Calculated properties

Crystal & Case & Theory & Remark & Result \\
\hline
HCHO* → CH2* + O* on the Si-terminated (10-11) surface of hexagonal MoSi2 & - & RPBE//rev-vdW-DF2 & not checked against measurements & ΔrE for separately adsorbed species -1.03 eV \\
the reaction MoOF2* → MoF2* + O* on Mo(110) & - & optB88-vdW//rev-vdW-DF2 & this method puts whole depositions too far uphill & ΔrE for separately adsorbed species -0.73 eV \\
F-covered Nb(110) (7.3 F atoms per nm² on the terrace) & etch step *NbOF + *F → NbOF2(g) (the Nb is an adatom, and takes F from the terrace), simulation cell with a 1.23 nm² cross-section parallel to the surface & RPBE//r²SCAN+rVV10 & not checked against measurements; the open-shell product is less sure & reaction energy to the separated products 2.60 eV; product desorption energy 2.24 eV \\
the reaction SiH2N(CH3)2* → SiHN(CH3)2* + H* on Si-terminated IrSi(011) (axes b < a < c) & - & RPBE//rev-vdW-DF2 & not checked against measurements & ΔrE for separately adsorbed species -0.20 eV \\
surface reaction CCN_ads → CN_ads + C_ads over Rh(111) & - & r²SCAN+rVV10//rev-vdW-DF2 & not checked against measurements; the slab's lower magnetic state isn't used & ΔrE for separately adsorbed species -0.38 eV \\
loss of one H atom from adsorbed Ni(CH2CHCH2)2 to the surface, forming Ni(CH2CHCH2)(CH2CHCH)* and H*, on Si-terminated NiSi2(111) & - & RPBE//rev-vdW-DF2 & this method puts whole depositions too far uphill & ΔrE for separately adsorbed species 0.18 eV \\
amorphous HfO2 with 6.7 OH per nm² & reaction [C6H5S]* + Hf(NMe2)4 → NMe2* + [C6H5S]Hf(NMe2)3 (Hf(NMe2)4 = tetrakis(dimethylamido)hafnium) at a full inhibitor layer of benzenethiol (bound by PhSH + OH* → C6H5S* + H2O; 4.2 per nm²), 1.19 nm² cell & r²SCAN+rVV10 & not checked against measurements; one patch of a glass that a learned potential made & reaction energy from the separated reactants to the adsorbed products -0.67 eV; reaction energy to the fully separated products, referenced to the separated reactants 0.06 eV \\
reaction Ru(Cp)* → Ru(cyclo[CCHCHCHCH])* + H* on Ru(0001) precovered with 3.9 N per nm² & 1.02 nm² of surface per periodic cell & rev-vdW-DF2 & this method puts whole depositions too far uphill; the layer rearranges into a higher form than its reference, and a lower one may exist; the search may have missed a lower arrangement of the layer & ΔrE for separately adsorbed species 0.70 eV \\
the reaction Ni(CH3NC(CH3)NCH2)* → Ni* + CH3NC(CH3)NCH2* on Al/Ni-terminated NiAl(110) & - & RPBE//rev-vdW-DF2 & this method puts whole depositions too far uphill & ΔrE for separately adsorbed species 0.30 eV \\
dissociation of adsorbed SiIN(CH3)2 into adsorbed SiN(CH3)2 and adsorbed I on the Si-terminated (021) surface of C49-TiSi2 (indexed with a < c < b) & - & optB88-vdW//rev-vdW-DF2 & not checked against measurements & ΔrE for separately adsorbed species -0.53 eV \\
non-crystalline SiO2 with 4.1 surface OH groups per square nanometer & reaction O-[C5H13O2Si]* + Hf(OtBu)4 → O-Hf(OtBu)3* + [C5H13O2Si]OtBu (Hf(OtBu)4 = tetrakis(tert-butoxo)hafnium) at a full inhibitor layer of trimethoxy(propyl)silane (bound by Si(nPr)(OMe)3 + H* → SiC5H13O2* + CH4O; 2.8 per nm²), less one molecule per cell,, cell footprint 1.45 nm² & optB88-vdW//r²SCAN+rVV10 & not checked against measurements; one patch of a glass that a learned potential made; the slab has a lower form & reaction energy from the separated reactants to the adsorbed products -0.01 eV \\
amorphous Si3N4 film surface with NH2 and NH site densities of 4.3 and 4.3 nm⁻², respectively & reaction N-H* + MoCl5 → N-MoCl4* + HCl at a full inhibitor layer of benzotriazole (bound by benzotriazole + NH2* → C6H4N3* + NH3; 3.4 per nm²), less one molecule per cell,, cell footprint 1.16 nm² & HSE06-D3(BJ)//r²SCAN+rVV10 & not checked against measurements; its edge-sharing tetrahedra may be unusually reactive; one patch of a glass that a learned potential made; the slab has a lower form & reaction energy to the fully separated products, referenced to the separated reactants -0.42 eV \\
the reaction CH3CHCH3* → CH3CHCH2* + H* on Al-terminated Al3Ti(110) & - & RPBE//rev-vdW-DF2 & not checked against measurements & ΔrE for separately adsorbed species 0.85 eV \\
amorphous Y2O3 & reaction Y-O + H2O → Y-OH + H-O of one molecule with one Y-O bond, at one 2.18 Å bond picked as typical, with the attacked Y bonded to 6 O, and the leaving O to 5 Y at angles of 85°, 103°, 118° and 150° to the bond & r²SCAN on r²SCAN+rVV10 geometries & the same calculation in r2SCAN+rVV10 missed its lab check on reaction energies; a learned potential made the glass; other bonds change too; the search is unsure in glasses with a metal; the molecule falls apart with no barrier; the attacked bond doesn't fully break & energy of the product minus that of the free molecule plus the empty glass -1.19 eV \\
surface reaction CHCHCHCHC_ads → CCHCHCHC_ads + H_ads on NiSi(010) terminated by both Ni and Si atoms (axis convention b < a < c) & - & rev-vdW-DF2 & not checked against measurements; the surface itself rearranges & ΔrE for separately adsorbed species 0.81 eV \\
the reaction CpH* → (Cp)* + H* on Al-terminated γ-TiAl(110) & - & optB88-vdW//rev-vdW-DF2 & not checked against measurements & ΔrE for separately adsorbed species -0.59 eV \\
reaction SiHF2(a) → SiHF(a) + F(a) on PtSi(011), Si termination, b < a < c axis convention & - & rev-vdW-DF2 & not checked against measurements & ΔrE for separately adsorbed species -0.21 eV \\
the reaction SiH3Br* → SiH3* + Br* on W(110) & - & RPBE//rev-vdW-DF2 & not checked against measurements & ΔrE for separately adsorbed species -0.78 eV \\
the reaction CCCC* → 2 C2* on Ni-terminated δ-Ni2Si(100) (axes b < a < c) & - & RPBE//rev-vdW-DF2 & not checked against measurements & ΔrE for separately adsorbed species -0.18 eV \\
bond scission of adsorbed CH3CH(CH3)OH that gives CH3C(CH3)OH* and H* on copper (111) & - & rev-vdW-DF2 & not checked against measurements & ΔrE for separately adsorbed species 0.96 eV \\
CH2CHCHCH2O* + O* -> CH2CHCHCHO* + OH* on Ir (211) & - & rev-vdW-DF2 & not checked against measurements & ΔrE for separately adsorbed species -0.38 eV \\
Langmuir–Hinshelwood reaction between MoO(NH)Cl3* and H* giving MoO(NH)Cl2* and HCl* on Mo/N-terminated beta-Mo2N(001) & - & optB88-vdW//rev-vdW-DF2 & this method puts whole depositions too far uphill & ΔrE for separately adsorbed species 1.03 eV \\
*CH3C(O)CHC(CH2)O → *CH3CCHC(CH2)O + *O on theta-CuAl2(001) (Al-terminated) & - & rev-vdW-DF2 & not checked against measurements & ΔrE for separately adsorbed species -1.12 eV \\
clean TiC(100) surface & reaction BuSH → C4H9S* + H* (by C-H scission; BuSH = butanethiol), cell footprint 1.21 nm² & r²SCAN+rVV10 & not checked against measurements & reaction energy from the separated reactants to the adsorbed products 0.04 eV \\
bare TiN(100) & reaction C4H9S* + H2 → BuSH + H* at a full inhibitor layer of butanethiol (bound by BuSH → C4H9S* + ½ H2; 5.6 per nm²), 1.78 nm² cell & optB88-vdW//r²SCAN+rVV10 & r2SCAN+rVV10 missed its lab check on layers' densities and losses & reaction energy from the separated reactants to the adsorbed products 0.63 eV; reaction energy to the fully separated products, referenced to the separated reactants 1.62 eV; desorption energy of the gaseous by-product 0.99 eV \\
the reaction SiBr2I* → SiBrI* + Br* on Si-terminated Mo5Si3(110) & - & RPBE//rev-vdW-DF2 & not checked against measurements & ΔrE for separately adsorbed species -1.28 eV \\
fluorinated rutile SnO2(110) surface with 4.7 terminal and 4.7 bridging F atoms per nm² & etch step *SnF + *O + HF(g) + H2O(g) → *SnF-F + *O-H + H2O(g) (HF splitting its H-F bond over SnF and O, with H2O as the proton's relay), simulation cell with a 1.29 nm² cross-section parallel to the surface & RPBE//r²SCAN+rVV10 & not checked against measurements; other bonds change too; sensitive to the slab's thickness & energy of the separated products relative to the separated reactants, at the most favourable site found 1.91 eV \\
reaction Ir(cod)* → Ir(cyclo[CH2CH2CHCHCH2CHCHCH])* + H* on Al/Ir-terminated IrAl(110) & cod: 1,5-cyclooctadiene & r²SCAN+rVV10//rev-vdW-DF2 & this method puts whole depositions too far uphill & ΔrE for separately adsorbed species 0.05 eV \\
otherwise hydrogen-covered (0001) face of 4H-SiC with bilayer steps & reaction SiH2(g) → SiH2* (addition to dangling bonds; one Si atom bonds to the bare site) at a bare C atom at a step's edge, with an H-terminated C neighbour, 2.62 nm² supercell & rev-vdW-DF2//r²SCAN+rVV10 & not checked against measurements; a structure isn't fully relaxed & reaction energy relative to the separated reactants -3.00 eV \\
loss of one H atom from adsorbed CH3NCH2 to the surface, forming CH3NCH* and H*, on Si-terminated CoSi2(111) & - & r²SCAN+rVV10//rev-vdW-DF2 & not checked against measurements & ΔrE for separately adsorbed species -0.18 eV \\
dimerized Si(100)-(2×1) surface saturated with one H atom per dimer atom & reaction MoCl5 → MoCl4* + Cl* (opening one of the surface's Si-Si bonds), cell footprint 1.18 nm² & HSE06-D3(BJ)//r²SCAN+rVV10 & not checked against measurements & reaction energy from the separated reactants to the adsorbed products -1.13 eV \\
hydroxylated m-ZrO2(-111), bridging OH coverage 4.5 nm⁻² & reaction hexyne → C6H10* (in which its C bonds to the surface's O; hexyne = 3-hexyne), cell footprint 1.33 nm² & ωB97M-V//r²SCAN+rVV10 & not checked against measurements & reaction energy from the separated reactants to the adsorbed products -0.43 eV \\